DFT results

NaNCSe in R3m by PET-OMAD-S (machine-learned potential) => min. optical phonon freq. at Γ (imag. as negative) 51.19 cm⁻¹